Computed values

Within r2SCAN, KAlF4 in P4/mmm is found to have a quadrupole coupling size (Al) of 8.30 MHz and a highest NQR line (Al) of 2.49 MHz. Within r2SCAN, SrTaAsO6 in P312 is found to have a quadrupole coupling size (Ta) of 1386 MHz, a highest NQR line (Ta) of 297 MHz, a field gradient Vzz (As) of -0.86 ×10²¹ V/m², a field gradient's asymmetry (As) of 0.00, a quadrupole coupling size (As) of 6.49 MHz and a highest NQR line (As) of 3.25 MHz. Within r2SCAN, hexagonal Ni2Zn3In in P6/mmm is found to have a quadrupole coupling size (Zn) of 25.7 MHz, a highest NQR line (Zn) of 7.68 MHz, a field gradient Vzz (In) of 15.6 ×10²¹ V/m², a field gradient's asymmetry (In) of 0.00, a quadrupole coupling size (In) of 291 MHz and a highest NQR line (In) of 48.5 MHz. Within r2SCAN, tetragonal Mg2Ni2RhZn5 in P4/mbm is found to have a quadrupole coupling size (Ni) of 5.09 MHz, a highest NQR line (Ni) of 2.60 MHz, a field gradient Vzz (Rh) of 1.28 ×10²¹ V/m² and a field gradient's asymmetry (Rh) of 0.00. rhombohedral Ta2V3Ru in R-3m was studied in r2SCAN, where its quadrupole coupling size (V) equals 1.51 MHz, its highest NQR line (V) equals 0.307 MHz, its field gradient Vzz (Ru) equals 0.86 ×10²¹ V/m², its field gradient's asymmetry (Ru) equals 0.00, its quadrupole coupling size (Ru) equals 9.58 MHz and its highest NQR line (Ru) equals 2.87 MHz. Sr2MgGe2O7 in P-421m was studied in r2SCAN, where its quadrupole coupling size (Mg) equals 3.83 MHz, its highest NQR line (Mg) equals 1.15 MHz, its field gradient Vzz (Ge) equals 9.51 ×10²¹ V/m², its field gradient's asymmetry (Ge) equals 0.68, its quadrupole coupling size (Ge) equals 45.1 MHz and its highest NQR line (Ge) equals 7.23 MHz. orthorhombic Ca2LaRhPt2Pb3 in Amm2 was studied in r2SCAN, where its quadrupole coupling size (La) equals 14.4 MHz, its highest NQR line (La) equals 2.84 MHz, its field gradient Vzz (Rh) equals 7.42 ×10²¹ V/m² and its field gradient's asymmetry (Rh) equals 0.23. Within r2SCAN, rhombohedral Tl2AgAl3F12 in R-3m is found to have a quadrupole coupling size (Al) of 7.82 MHz and a highest NQR line (Al) of 2.34 MHz. Within r2SCAN+rVV10, orthorhombic Pb2GeSbS5 in Cmc21 is found to have a quadrupole coupling size (Sb) of 199 MHz and a highest NQR line (Sb) of 56.6 MHz. orthorhombic ZnNi2O3(O2) in Pmmn was studied in r2SCAN+U+rVV10, where its quadrupole coupling size (Ni) equals 14.8 MHz and its highest NQR line (Ni) equals 7.55 MHz. Within r2SCAN, tetragonal SrMgGa2Al in I-4m2 is found to have a quadrupole coupling size (Mg) of 5.15 MHz, a highest NQR line (Mg) of 1.54 MHz, a field gradient Vzz (Ga) of 1.45 ×10²¹ V/m², a field gradient's asymmetry (Ga) of 0.79, a quadrupole coupling size (Ga) of 6.00 MHz and a highest NQR line (Ga) of 3.30 MHz. Within r2SCAN+rVV10, monoclinic MnSbTe in P21/c is found to have a quadrupole coupling size (Sb) of 536 MHz, a highest NQR line (Sb) of 160 MHz, a field gradient Vzz (Te) of 28.2 ×10²¹ V/m² and a field gradient's asymmetry (Te) of 0.26. VMo2Al in P42/mmc was studied in r2SCAN, where its quadrupole coupling size (Mo) equals 6.49 MHz, its highest NQR line (Mo) equals 1.93 MHz, its field gradient Vzz (Al) equals 0.45 ×10²¹ V/m², its field gradient's asymmetry (Al) equals 0.60, its quadrupole coupling size (Al) equals 1.59 MHz and its highest NQR line (Al) equals 0.448 MHz. Within r2SCAN, monoclinic Zr3NbBi in C2/m is found to have a quadrupole coupling size (Bi) of 144 MHz and a highest NQR line (Bi) of 23.9 MHz. Within r2SCAN, orthorhombic HfGe in Pnma is found to have a quadrupole coupling size (Ge) of 30.4 MHz and a highest NQR line (Ge) of 4.75 MHz. triclinic C15H12N2OS in P-1 was studied in r2SCAN+rVV10, where its quadrupole coupling size (S) equals 35.4 MHz and its highest NQR line (S) equals 19.2 MHz. rhombohedral BaLa3(BO3)4 in R32 was studied in r2SCAN, where its quadrupole coupling size (La) equals 48.6 MHz and its highest NQR line (La) equals 10.4 MHz. Within r2SCAN+U+rVV10, monoclinic RbZnMnCl5 in C2/c is found to have a quadrupole coupling size (Zn) of 3.65 MHz, a highest NQR line (Zn) of 1.02 MHz, a field gradient Vzz (Mn) of -4.75 ×10²¹ V/m², a field gradient's asymmetry (Mn) of 0.54, a quadrupole coupling size (Mn) of 37.9 MHz and a highest NQR line (Mn) of 10.8 MHz. Within r2SCAN, CaMg30NbO32 in P4/mmm is found to have a quadrupole coupling size (Nb) of 64.9 MHz and a highest NQR line (Nb) of 10.8 MHz. Within r2SCAN, orthorhombic CaPd3Sb in Imma is found to have a quadrupole coupling size (Sb) of 162 MHz and a highest NQR line (Sb) of 48.4 MHz. monoclinic La2CuMnO6 in C2/m was studied in r2SCAN+U, where its quadrupole coupling size (Cu) equals 113 MHz, its highest NQR line (Cu) equals 56.4 MHz, its field gradient Vzz (Mn) equals -3.03 ×10²¹ V/m², its field gradient's asymmetry (Mn) equals 0.18, its quadrupole coupling size (Mn) equals 24.2 MHz and its highest NQR line (Mn) equals 7.21 MHz. Zr4Co2N in Fd-3m was studied in r2SCAN, where its quadrupole coupling size (N) equals 0.090 MHz and its highest NQR line (N) equals 0.068 MHz. Within r2SCAN, rhombohedral ZnGaPS in R3m is found to have a quadrupole coupling size (Ga) of 26.8 MHz, a highest NQR line (Ga) of 13.4 MHz, a field gradient Vzz (P) of -2.09 ×10²¹ V/m², a field gradient's asymmetry (P) of 0.00, a field gradient Vzz (S) of 2.88 ×10²¹ V/m² and a field gradient's asymmetry (S) of 0.00. Fr3Rb2IO6 in C2/m was studied in r2SCAN, where its quadrupole coupling size (I) equals 31.9 MHz and its highest NQR line (I) equals 9.54 MHz. Within r2SCAN+rVV10, rhombohedral Ra2PCl in R-3m is found to have a quadrupole coupling size (Cl) of 2.24 MHz and a highest NQR line (Cl) of 1.12 MHz. Within r2SCAN+rVV10, NaB(OH)4 in P21/c is found to have a quadrupole coupling size (B) of 0.194 MHz and a highest NQR line (B) of 0.108 MHz. Within r2SCAN+U+rVV10, trigonal TlPbCrCl6 in P312 is found to have a quadrupole coupling size (Cr) of 0.093 MHz, a highest NQR line (Cr) of 0.047 MHz, a field gradient Vzz (Cl) of 10.4 ×10²¹ V/m², a field gradient's asymmetry (Cl) of 0.82, a quadrupole coupling size (Cl) of 20.6 MHz and a highest NQR line (Cl) of 11.4 MHz. triclinic BaBiVO5 in P-1 was studied in r2SCAN, where its quadrupole coupling size (Bi) equals 785 MHz, its highest NQR line (Bi) equals 129 MHz, its field gradient Vzz (V) equals 2.15 ×10²¹ V/m², its field gradient's asymmetry (V) equals 0.71, its quadrupole coupling size (V) equals 2.71 MHz and its highest NQR line (V) equals 0.549 MHz. trigonal CeCr(AsO4)2 in P-3 was studied in r2SCAN+U, where its quadrupole coupling size (As) equals 21.8 MHz and its highest NQR line (As) equals 10.9 MHz. Within r2SCAN, monoclinic CaPdGeO5 in C2/c is found to have a quadrupole coupling size (Ge) of 13.3 MHz and a highest NQR line (Ge) of 2.22 MHz. trigonal CaAl2Sn2 in P-3m1 was studied in r2SCAN, where its quadrupole coupling size (Al) equals 0.862 MHz, its highest NQR line (Al) equals 0.259 MHz, its field gradient Vzz (Sn) equals -0.53 ×10²¹ V/m² and its field gradient's asymmetry (Sn) equals 0.00. Within r2SCAN, TiV2C2 in Immm is found to have a quadrupole coupling size (V) of 8.07 MHz, a highest NQR line (V) of 1.69 MHz, a field gradient Vzz (C) of -0.49 ×10²¹ V/m² and a field gradient's asymmetry (C) of 0.14.